Simulation summary

| compound | case | method | remark | result |
|---|---|---|---|---|
| p-OSG (SiCOH) with 2 CH3 per 3 Si (cell composition Si27C18O45H54) | one HF molecule, single-cell bottleneck, center-to-nearest-atom distance 2.26 Å in the pristine glass, closest gas–glass approach 2.10 Å between H and H | r2SCAN+rVV10 | not checked against measurements; the glass is a bond-switching model; one of the path's saddles is unconfirmed, so the barrier may be too low; a lower path may be missing | barrier to permeation (highest point of the easiest path through the glass, relative to the free gas) -0.28 eV; barrier to diffusion (highest point of the easiest path through the glass, relative to the lowest site) 0.23 eV; zero-point correction to the barrier to permeation 0.03 eV |
| amorphous AlN | one Ne atom, at one cell's bottleneck, in a ring of 5 Al and 5 N atoms, centred 1.32 Å from the nearest atom of the undisturbed glass, closest contact Ne to N 2.22 Å | r2SCAN on r2SCAN+rVV10 geometries | not checked against measurements; a learned potential made the glass; bonds of the glass change | barrier to permeation (highest point of the easiest path through the glass, relative to the free gas) 3.83 eV; barrier to diffusion (highest point of the easiest path through the glass, relative to the lowest site) 2.65 eV |
| amorphous-phase Al2O3 | one H2O molecule | rev-vdW-DF2 on r2SCAN+rVV10 geometries | not checked against measurements; a learned potential made the glass; for the intact gas, which may also react with the glass; may be too low, as a cell with no path isn't counted; in some cells the gas reacts beyond the saddle, or a lower path may be missing | barrier to permeation (highest point of the easiest path through the glass, relative to the free gas, median from one cell) 2.27 eV; barrier to diffusion (highest point of the easiest path through the glass, relative to the lowest site, median from one cell) 3.23 eV |
| Si44N62H26 model of a-SiN:H with 20% hydrogen content | one Xe atom, passing through the bottleneck of one cell (ring of 8 Si and 8 N), centred 1.27 Å from the nearest atom of the undeformed glass, tightest contact Xe to H at 2.46 Å | rev-vdW-DF2 on r2SCAN+rVV10 geometries | not checked against measurements; the glass is a bond-switching model | barrier to permeation (highest point of the easiest path through the glass, relative to the free gas) 5.22 eV; barrier to diffusion (highest point of the easiest path through the glass, relative to the lowest site) 4.20 eV |
| OSG (SiCOH) with one methyl group per three Si atoms (modeled as Si30C10O55H30) | one Cl2 molecule, bottleneck of one cell, ring = 9 Si + 9 O, d(bottleneck center–nearest atom) = 2.11 Å in the unperturbed host, guest–host d_min = 2.58 Å for Cl···O | r2SCAN on r2SCAN+rVV10 geometries | not checked against measurements; the glass is a bond-switching model; a lower path may be missing | barrier to permeation (highest point of the easiest path through the glass, relative to the free gas) 1.26 eV; barrier to diffusion (highest point of the easiest path through the glass, relative to the lowest site) 1.45 eV |
| amorphous Si4O5N2 | one Xe atom, at one cell's bottleneck, in a ring of 9 Si, 2 N and 7 O atoms, centred 1.84 Å from the nearest atom of the undisturbed glass, closest contact Xe to O 2.61 Å | r2SCAN on r2SCAN+rVV10 geometries | not checked against measurements; a learned potential made the glass | barrier to permeation (highest point of the easiest path through the glass, relative to the free gas) 5.44 eV; barrier to diffusion (highest point of the easiest path through the glass, relative to the lowest site) 4.75 eV |
| non-crystalline SiC hydrogenated to 42 at.% H (cell formula Si40C44H60) | one H2O molecule, single-cell bottleneck, center-to-nearest-atom distance 1.4 Å in the pristine glass, closest gas–glass approach 1.45 Å between H and H | r2SCAN+rVV10 | not checked against measurements; the glass is a bond-switching model | barrier to permeation (highest point of the easiest path through the glass, relative to the free gas) 0.39 eV; barrier to diffusion (highest point of the easiest path through the glass, relative to the lowest site) 0.83 eV; zero-point correction to the barrier to permeation 0.07 eV |
| amorphous-phase TiO2 | one H2 molecule, bottleneck of one cell, ring = 5 Ti + 5 O, d(bottleneck center–nearest atom) = 1.64 Å in the unperturbed host, guest–host d_min = 1.85 Å for H···O | rev-vdW-DF2 on r2SCAN+rVV10 geometries | not checked against measurements; a learned potential made the glass; for the intact gas, which may also react with the glass; a lower path may be missing | barrier to permeation (highest point of the easiest path through the glass, relative to the free gas) 1.78 eV; barrier to diffusion (highest point of the easiest path through the glass, relative to the lowest site) 1.69 eV |
| hydrogenated amorphous silicon carbonitride (SiCN:H) with 21% H (modelled as Si46N32C26H28) | one Kr atom | r2SCAN+rVV10 | not checked against measurements; the glass is a bond-switching model | barrier to permeation (highest point of the easiest path through the glass, relative to the free gas, median over 5 cells) 3.47 eV; barrier to permeation with zero-point energy (highest point of the easiest path through the glass, relative to the free gas, median over 5 cells) 3.50 eV |
| SiCO glass without hydrogen (carbon content 9 at.%, represented by Si42C10O64) | one Cl2 molecule, bottleneck of one cell, ring = 12 Si + 2 C + 10 O, d(bottleneck center–nearest atom) = 2.88 Å in the unperturbed host, guest–host d_min = 2.93 Å for Cl···O | PBE0-D3(BJ) on r2SCAN+rVV10 geometries | not checked against measurements; the glass is a bond-switching model; for the intact gas, which may also react with the glass; the top is approximate, as no saddle converged | barrier to permeation (highest point of the easiest path through the glass, relative to the free gas) -0.21 eV; barrier to diffusion (highest point of the easiest path through the glass, relative to the lowest site) 0.37 eV |
| Si40O40N18C10H14 model of amorphous SiOCN with 11 at.% hydrogen | one HF molecule, bottleneck of one cell, ring = 7 Si + 2 N + 5 O, d(bottleneck center–nearest atom) = 1.57 Å in the unperturbed host, guest–host d_min = 1.43 Å for H···O | rev-vdW-DF2 on r2SCAN+rVV10 geometries | not checked against measurements; the glass is a bond-switching model; for the intact gas, which may also react with the glass | barrier to permeation (highest point of the easiest path through the glass, relative to the free gas) 0.97 eV; barrier to diffusion (highest point of the easiest path through the glass, relative to the lowest site) 1.55 eV |
| glassy SiO2 of low density | one Cl2 molecule, bottleneck of one cell, ring = 10 Si + 10 O, d(bottleneck center–nearest atom) = 2.81 Å in the unperturbed host, guest–host d_min = 2.98 Å for Cl···O | PBE0-D3(BJ) on r2SCAN+rVV10 geometries | not checked against measurements; the glass is a bond-switching model | barrier to permeation (highest point of the easiest path through the glass, relative to the free gas) -0.19 eV; barrier to diffusion (highest point of the easiest path through the glass, relative to the lowest site) 0.36 eV |
| organosilicate glass (SiCOH) with one methyl group to each Si (modelled as Si22C22O33H66) | one He atom, at one cell's bottleneck, centred 1.64 Å from the nearest atom of the undisturbed glass, closest contact He to H 2.29 Å | r2SCAN+rVV10 | not checked against measurements; the glass is a bond-switching model; the top is approximate, as no saddle converged | barrier to permeation (highest point of the easiest path through the glass, relative to the free gas) 0.09 eV; barrier to diffusion (highest point of the easiest path through the glass, relative to the lowest site) 0.13 eV; zero-point correction to the barrier to permeation 0.02 eV |
| Si28B24N54C8H10 model of amorphous SiBCN with 8 at.% hydrogen | one NH3 molecule, one cell's permeation bottleneck, inside a 4 Si/5 B/9 N ring, center 1.65 Å from the nearest original glass atom position, tightest contact 1.84 Å from N to H | rev-vdW-DF2 on r2SCAN+rVV10 geometries | not checked against measurements; the glass is a bond-switching model; for the intact gas, which may also react with the glass; a lower path may be missing | barrier to permeation (highest point of the easiest path through the glass, relative to the free gas) 0.24 eV; barrier to diffusion (highest point of the easiest path through the glass, relative to the lowest site) 1.56 eV |
| amorphous HfSiO4 | one H2O molecule, at one cell's bottleneck, centred 1.93 Å from the nearest atom of the undisturbed glass, closest contact H to O 1.71 Å | rev-vdW-DF2 on r2SCAN+rVV10 geometries | not checked against measurements; a learned potential made the glass; for the intact gas, which may also react with the glass; the gas only turns or shifts at the saddle; the barrier is only a lower bound for its path | barrier to permeation (highest point of the easiest path through the glass, relative to the free gas) 0.81 eV; barrier to diffusion (highest point of the easiest path through the glass, relative to the lowest site) 2.36 eV |
| a-SiO2 (1 OH per 6 Si, Si36O75H6 supercell) | one triplet O2 molecule | r2SCAN on r2SCAN+rVV10 geometries | not checked against measurements; the glass is a bond-switching model; the search can miss sites where the gas takes an electron or reacts | barrier to permeation (highest point of the easiest path through the glass, relative to the free gas, median over 5 cells) 0.93 eV; barrier to diffusion (highest point of the easiest path through the glass, relative to the lowest site, median over 5 cells) 1.02 eV |
| a-SiCN:H (39 at.% H, Si36N22C28H54) | one NO molecule, in the limiting constriction of one cell, whose centre lies 1.95 Å from the nearest atom of the undistorted network, shortest contact 2.12 Å for N···H | rev-vdW-DF2 on r2SCAN+rVV10 geometries | not checked against measurements; the glass is a bond-switching model; the search can miss sites where the gas takes an electron or reacts | barrier to permeation (highest point of the easiest path through the glass, relative to the free gas) 0.26 eV; barrier to diffusion (highest point of the easiest path through the glass, relative to the lowest site) 0.55 eV |
| organosilicate glass (SiCOH) with 25% of its bridges as Si-CH2-Si (Si32C16O48H32 model) | one CO molecule, at one cell's bottleneck, in a ring of 12 Si, 3 C and 9 O atoms, centred 1.73 Å from the nearest atom of the undisturbed glass, closest contact C to H 2.29 Å | PBE0-D3(BJ) on r2SCAN+rVV10 geometries | not checked against measurements; the glass is a bond-switching model | barrier to permeation (highest point of the easiest path through the glass, relative to the free gas) 0.16 eV; barrier to diffusion (highest point of the easiest path through the glass, relative to the lowest site) 0.46 eV |
| amorphous InGaZnO4 | one H2 molecule, at one cell's bottleneck, in a ring of 3 Ga, 1 In and 4 O atoms, centred 1.88 Å from the nearest atom of the undisturbed glass, closest contact H to O 1.95 Å | PBE0-D3(BJ) on r2SCAN+rVV10 geometries | not checked against measurements; a learned potential made the glass; for the intact gas, which may also react with the glass | barrier to permeation (highest point of the easiest path through the glass, relative to the free gas) 1.64 eV; barrier to diffusion (highest point of the easiest path through the glass, relative to the lowest site) 1.76 eV |
| amorphous-phase ZrO2 | one Ar atom | r2SCAN+rVV10 | not checked against measurements; a learned potential made the glass; in some cells a lower path may be missing, or what the saddle joins is unconfirmed, or the barrier is only a lower bound for its path | barrier to permeation (highest point of the easiest path through the glass, relative to the free gas, median over 5 cells) 5.27 eV; barrier to permeation with zero-point energy (highest point of the easiest path through the glass, relative to the free gas, median over 5 cells) 5.31 eV; barrier to diffusion (highest point of the easiest path through the glass, relative to the lowest site, median over 5 cells) 4.01 eV; barrier to diffusion with zero-point energy (highest point of the easiest path through the glass, relative to the lowest site, median over 5 cells) 4.01 eV |
| amorphous silicon oxyfluoride (SiOF) whose F atomic fraction is 7% (represented by Si36F8O68) | one Xe atom, in the limiting constriction of one cell, whose centre lies 2.28 Å from the nearest atom of the undistorted network, shortest contact 3.02 Å for Xe···O | r2SCAN on r2SCAN+rVV10 geometries | not checked against measurements; the glass is a bond-switching model | barrier to permeation (highest point of the easiest path through the glass, relative to the free gas) 1.22 eV; barrier to diffusion (highest point of the easiest path through the glass, relative to the lowest site) 1.32 eV |
| amorphous Ta2O5 | one Ar atom | r2SCAN+rVV10 | not checked against measurements; a learned potential made the glass; in some cells one of the path's saddles is unconfirmed, so the barrier may be too low | barrier to permeation (highest point of the easiest path through the glass, relative to the free gas, median over 5 cells) 3.25 eV; barrier to permeation with zero-point energy (highest point of the easiest path through the glass, relative to the free gas, median over 5 cells) 3.28 eV; barrier to diffusion (highest point of the easiest path through the glass, relative to the lowest site, median over 5 cells) 3.08 eV; barrier to diffusion with zero-point energy (highest point of the easiest path through the glass, relative to the lowest site, median over 5 cells) 3.09 eV |
| amorphous Si:H at 10 at.% H concentration (cell composition H12Si108) | one Ar atom, passing through one cell's bottleneck, a ring of 12 Si, centre 2.18 Å from the closest atom of the undisturbed matrix, closest approach of Ar to Si 2.61 Å | r2SCAN+rVV10 | not checked against measurements; a learned potential made the glass | barrier to permeation (highest point of the easiest path through the glass, relative to the free gas) 5.26 eV; barrier to diffusion (highest point of the easiest path through the glass, relative to the lowest site) 5.18 eV; zero-point correction to the barrier to permeation 0.03 eV |